Task: estimate the HSE06+D3(BJ) result for a 2D sheet of VSnSe₄ (C2/m) (1 layer) (remark: doubtful: this k-mesh is coarse for a metal).
Answer: work function φ 6.1 eV

Task: estimate the HSE06 result for Sn substituting for Ga (next to 8 Ga and 4 Mg) in MgGa6Al (P4/mmm) (4.17% Sn).
Answer: DOS within ~0.4 eV of EF 0.332 states/eV per atom

Task: estimate the vdW-DF-cx result for the neutral V_Al defect in delta-lithium aluminium oxide (40-atom cell).
Answer: calculated width of the largest electronic gap close to EF 6.119 eV and calculated E_gap (HOMO-LUMO) 0.000 eV

Q: What does PBEsol give for the (100) surface plane of NiBiO₄ (I4₁md) (10.0 Å film)?
A: The DOS within ~0.2 eV of EF is 0.438 states/eV per atom, the spin polarisation near the Fermi level is -30.29 % and the largest on-site spin moment is 0.671 Bohr magnetons.

Task: estimate the r²SCAN result for Ni substituting for Al in β-Al2TiO5 (Cmcm) (1 in 12).
Answer: M_tot per cell 3 Bohr magnetons and largest on-site spin moment 2.005 Bohr magnetons

Task: estimate the HSE12s result for YFBr₂ (P6₃/mmc).
Answer: calculated lowest direct band-gap energy E_dir 5.219 eV

Task: estimate the PBEsol result for Cr₂Ru (Fd3̄m).
Answer: DOS within ~0.4 eV of EF 0.822 states/eV per atom

Q: What does PBEsol give for the (100) surface plane of La₂NiGaSi₂ (Imm2) (8.3 Å film)?
A: The work function φ is 3.4 eV.

Q: What does HSE06 give for Cu₃InTiSe₄ (P4̄3m)?
A: The calculated energy band gap is 2.1 eV.

Q: What does HSE06 give for the (100) surface plane of Pt₂Ni₅ (C2/m) (7.9 Å film)?
A: The DOS within ~0.2 eV of EF is 0.217 states/eV per atom, the spin polarisation near the Fermi level is -7.55 % and the largest on-site spin moment is 1.252 Bohr magnetons.

Task: estimate the HSE06 result for the neutral Th_K defect (4-fold site) in K₄ThO₄ (C2/m) (27-atom cell) (remark: doubtful: a hybrid seldom loses a moment, so this one has probably kept a false state from its start).
Answer: calculated width of the largest electronic gap close to EF 2.583 eV, calculated E_gap (HOMO-LUMO) 0.000 eV, M_tot per cell 0.000 Bohr magnetons and largest on-site spin moment 0.000 Bohr magnetons

Task: estimate the r²SCAN result for the neutral V_Ni defect (16-fold site) in MgNi₃ (P4̄m2) (24-atom cell).
Answer: average outward movement of the atoms coordinating the defect site 0.018 Å and largest host-atom relaxation distance 0.077 Å

Q: What does HSE06 give for Zr substituting for Al (4-fold site) in Ca2Al2O5 (Ima2) (1 in 8) (remark: doubtful: it includes the strain energy of another functional's geometry)?
A: The substitutional energy is 2.0 eV.

Task: estimate the HSE06 result for the (112̄0) surface plane of AuIn₂Sn₂Sb (R3̄m) (8.1 Å film).
Answer: work function φ 4.4 eV

Task: estimate the PBEsol result for P substituting for Sb in FrMnSb (P4/nmm) (1 in 8).
Answer: substitutional energy -0.6 eV

Q: What does LDA+SOC give for K₂In₃ (I4/mmm)?
A: The volume is 33 Å³/atom.

Task: estimate the HSE06+D3 result for ordered GaTe₀.₂₅S₀.₇₅ (Cm).
Answer: calculated energy band gap 2.1 eV

Task: estimate the PET-OMAD-S (machine-learned potential) result for the S_Se defect (site 1 of 2) in MgScSe₂ (R3m) (1 in 14).
Answer: substitutional energy -0.4 eV

Task: estimate the PBEsol result for the (010) surface plane of iron diantimonide (Pnnm) (6.4 Å film).
Answer: surface energy per unit area 1.2 J/m^2

Task: estimate the BEEF-vdW result for the Ga_Sn defect (site 2 of 2) in CuSn₂Sb₃ (Cc) (1 in 12) (remark: doubtful: it includes the strain energy of another functional's geometry).
Answer: substitutional energy -0.3 eV

Q: What does MACE-MPA-0 (machine-learned potential) give for the (001) surface plane of Ti₃Ni₂Si₄ (C2/m) (6.8 Å film)?
A: The surface energy per unit area is 2.3 J/m^2.

Task: estimate the HSE06 result for the Si_Al defect (next to 3 C) in Al₈C₃N₄ (R3̄m) (3.12% Si).
Answer: DOS within ~0.4 eV of EF 0.033 states/eV per atom

Task: estimate the HSE06 result for Ge substituting for P in NaInP (C2/m) (1 in 12).
Answer: calculated width of the largest electronic gap close to EF 0.645 eV and calculated E_gap (HOMO-LUMO) 0.000 eV

Task: estimate the PBEsol result for the Zn_Au defect (site 4 of 4) in Ba₂Au₅As₃ (C222) (1 in 15).
Answer: unit cell dimension a 6.942 Å, lattice constant b 6.966 Å, cell parameter along the c axis 9.567 Å, average nearest-neighbor distance at the 5-coordinate dopant site 2.578 Å and relative change in volume per atom -0.508 %

Task: estimate the HSE06 result for Ag₂AuVTe₄ (P4̄2m).
Answer: median optical transition energy 4.065 eV

Q: What does LAK give for the neutral Te_Se defect in a sheet of Te₂As₂Se (60-atom cell)?
A: The calculated width of the largest electronic gap close to EF is 0.964 eV and the calculated E_gap (HOMO-LUMO) is 0.964 eV.

Q: What does LDA give for Si substituting for Ge (5-fold site) in LaNiGe3 (I4mm) (1 in 15) (remark: doubtful: it includes the strain energy of another functional's geometry)?
A: The substitutional energy is -0.1 eV.

Q: What does LDA give for CdMgZn4O6 (Cm)?
A: The calculated energy band gap is 0.7 eV.

Q: What does HSE06 give for Sn substituting for Se in 1T-TiSe2 (P-3m1) (1 in 18) (remark: doubtful: it includes the strain energy of another functional's geometry)?
A: The substitutional energy is 2.7 eV.

Q: What does HISS give for the (112̄0) surface plane of YNi₄ZnSn₂ (R3̄m) (10.5 Å film) (remark: doubtful: it includes the strain energy of another functional's geometry)?
A: The surface energy per unit area is 1.4 J/m^2.

Task: estimate the optB88-vdW result for the (010) surface of Sc3GaN4 (C2/m) (7.8 Å film) (remark: doubtful: it includes the strain energy of another functional's geometry).
Answer: surface energy per unit area 2.9 J/m^2

Q: What does r²SCAN give for Ti₄TaAl₅ (P2/m)?
A: The DOS within ~0.4 eV of EF is 0.714 states/eV per atom.